First-principles data

crystal & case & functional & remark & result \\
\hline
H-passivated Si$_{0.75}$Ge$_{0.25}$(001)-2×1, except at the reaction site & reaction Si2H6(g) → SiH3* + SiH3* (dissociative adsorption) at the two atoms of one dimer (bare Si and bare Si), 2.41 nm² slab cell & r2SCAN+rVV10 & one random arrangement of the alloy & product r(Si–Si), min of 2 new bonds 2.34 angstrom; bond length r(Si–Si) in the reaction product (longer of two bonds created) 2.34 angstrom \\
H-terminated Si(001)-(2×1) with one subsurface C atom directly below the reaction site & reaction Si3H8(g) + H* → SiH3* + Si2H6(g) (exchange with a surface group; the molecule's Si atom gives one of its own H atoms to the leaving group, and takes the surface's) at a surface Si atom, 2.36 nm² slab cell & r2SCAN+rVV10 & - & bond distance of the new Si-Si bond in the product state 2.35 angstrom; length of the newly formed Si-H bond in the product 1.49 angstrom \\
Si(001)-(2×1) with spectator H adatoms and a single Ga atom buried directly below the reaction site & reaction SiHCl3(g) → SiHCl2* + Cl* (dissociative adsorption) at the two atoms of one dimer (bare Si and bare Si), 2.36 nm² slab cell & r2SCAN+rVV10 & - & bond distance of the new Si-Si bond in the product state 2.33 angstrom; length of the newly formed Cl-Si bond in the product 2.08 angstrom \\
Si$_{0.5}$Ge$_{0.5}$(001)-2×1 with H surface coverage, in-plane lattice constant fixed to that of Si (ε = −2.0%) & reaction SiCl2(g) + H* → SiHCl2* (insertion in a surface bond) at a surface Si atom, 2.36 nm² slab cell & r2SCAN+rVV10 & one random arrangement of the alloy & bond distance of the new Si-Si bond in the product state 2.33 angstrom; length of the newly formed Si-H bond in the product 1.48 angstrom \\
otherwise H-saturated Si(001)(2×1) containing rebonded SB steps & reaction SiH3CH3(g) → SiH3* + CH3* (dissociative adsorption) at two neighbouring rebonded atoms at a step's foot (bare Si and bare Si), 4.73 nm² slab cell & r2SCAN+rVV10 & - & bond distance of the new Si-Si bond in the product state 2.34 angstrom; length of the newly formed C-Si bond in the product 1.88 angstrom \\